Computed values

| Compound | Symmetry | Case | measured | Theory | Remark | Result |
|---|---|---|---|---|---|---|
| LiTa3Os4 | No. 139 | - | - | DFT-r2SCAN | - | heat of formation -0.4 eV atom⁻¹ |
| CuAgAl | P4/nmm | (001) surface | - | DFT-r2SCAN | - | WF 4.0 eV |
| Rb2ZnSnO4 | No. 20 | - | - | DFT-r2SCAN | - | density ρ 4.75 g/cm³; signed distance to the hull of all other phases (positive above) 48 meV per atom; E_coh 3.85 eV atom⁻¹ |
| lithium niobate-type MgGeO3 | - | - | - | r2SCAN+rVV10 | - | total magnetic moment per atom 0.0 Bohr magnetons per atom |
| Zn3Be8InTe12 | P1 | - | - | DFT-HSE06 | - | mean atomic volume 25 Å³/atom |
| OsIr2 | No. 71 | - | - | DFT-r2SCAN | - | incompressibility 397 GPa |
| Fe2SiN3 (100) surface | No. 36 | - | - | DFT-r2SCAN | - | surface energy σ 2.1 J/m2 |
| Y3AmGe3 | No. 161 | - | - | DFT-r2SCAN | the magnetic order is undecided | largest atomic magnetic moment 6.29 μ_B; magnetization 0.00 T; magnitude of the spin polarization at the Fermi level 0.00 %; energy advantage of parallel spin alignment over the best alternative arrangement -1 meV per magnetic atom |
| Cs8Zn11GeS16 | No. 1 | - | - | DFT-r2SCAN | - | lightest principal electron mass 0.79 m_0; heaviest principal electron mass 1.09 m_0; vertical energy gap from the conduction band edge to the next band up 0.41 eV; closest approach in energy of the next band to the lowest conduction band in the vicinity of the CBM 0.35 eV; magnitude of the exchange splitting of the conduction band edge 0.00 eV; m_h* along the lightest direction 6.01 m_0 |
| La3O3(OH)Se | No. 166 | - | - | optB86b-vdW | - | heat of formation -3.0 eV atom⁻¹ |
| BaCdO2 | P3121 | - | - | DFT-r2SCAN | - | incompressibility 75 GPa |
| CaHgC4 | No. 191 | - | - | r2SCAN+rVV10 | - | heat of formation -0.2 eV atom⁻¹ |
| Li3BiZn2O6 (10-1) surface | No. 12 | - | - | DFT-r2SCAN | - | surface energy σ 0.8 J/m2 |
| Ra3H | No. 182 | - | - | DFT-r2SCAN | - | density ρ 5.60 g/cm³; signed distance to the hull of all other phases (positive above) 63 meV per atom; E_coh 1.82 eV atom⁻¹; density of states at the Fermi level 0.51 per eV per atom |
| BiAlO3 | No. 148 | - | - | DFT-r2SCAN | - | high-frequency dielectric constant 3.80; wavenumber of the lowest optical phonon at the Γ point 108 cm-1; ω_max(Γ) with LO–TO splitting 778 cm-1 |
| NaLiSi4O9 | No. 2 | - | - | a learned potential, on a structure that the potential relaxed and DFT didn't | - | mean atomic volume of the structure optimised with a machine-learned potential and not with DFT 13.25 Å³/atom; formation energy from a machine-learning potential on its own relaxed structure without DFT relaxation -2.984 eV atom⁻¹; ML-potential decomposition energy (negative if stable, structure relaxed by the potential and not by DFT) 46 meV per atom |
| Sc4ZrN4 | No. 12 | H_i defect | - | DFT-r2SCAN | - | binding energy of a single interstitial H atom 0.88 eV; volume change on inserting one H atom -0.6 Å³; change in total magnetic moment of the cell on adding one H atom 0.00 μ_B |
| Te6S3O20 | No. 6 | - | - | r2SCAN+D4 | - | heat of formation -1.2 eV atom⁻¹ |
| W6GeSi | No. 99 | - | - | DFT-r2SCAN | - | density ρ 16.39 g/cm³; signed distance to the hull of all other phases (positive above) 35 meV per atom; E_coh 7.07 eV atom⁻¹; density of states at the Fermi level 0.20 per eV per atom |
| wakefieldite (YVO4) | - | ion: H, by: interstitial, directions: 3 | - | a search for hops corrected in HSE06 (with a learned potential, which alone relaxed some or all structures) | - | 3D migration barrier of interstitial H (HSE06) 0.62 eV |
| LaTh2C6 | No. 15 | - | - | DFT-r2SCAN | - | incompressibility 108 GPa |
| HgSn11Se22 | No. 2 | - | - | r2SCAN+rVV10 | - | mean atomic volume 27 Å³/atom |
| defect chalcopyrite CdAl2Te4 | - | - | - | r2SCAN+rVV10 | - | total magnetic moment per atom 0.0 Bohr magnetons per atom |
| KMgH2(BH4) | No. 63 | - | - | DFT-r2SCAN | - | density ρ 1.21 g/cm³; signed distance to the hull of all other phases (positive above) 77 meV per atom; E_coh 2.84 eV atom⁻¹ |
| LiAs5O12 | No. 6 | - | - | r2SCAN+rVV10 | - | G 51 GPa; E 128 GPa |
| LiIrTeO6 | No. 163 | - | - | DFT-r2SCAN | - | G 32 GPa; E 83 GPa |
| Hf3V2N6 | No. 166 | - | - | DFT-PBEsol | - | mean atomic volume 11 Å³/atom |
| MoPt8 | No. 139 | - | - | DFT-r2SCAN | - | incompressibility 277 GPa |
| TiInB | No. 63 | - | - | DFT-r2SCAN | - | density ρ 6.27 g/cm³; signed distance to the hull of all other phases (positive above) 158 meV per atom; E_coh 4.96 eV atom⁻¹; density of states at the Fermi level 0.35 per eV per atom |
| YInO3 | No. 185 | - | static permittivity 10 (hexagonal, 298 K, impedance analysis) | DFT-r2SCAN | - | static dielectric constant 13 |
| ScTa24As16S16 | No. 6 | - | - | DFT-r2SCAN | - | G 54 GPa; E 135 GPa |
| Ge3N4 | No. 220 | - | - | DFT-HSE06 | - | calculated VBM–CBM gap 3.5 eV |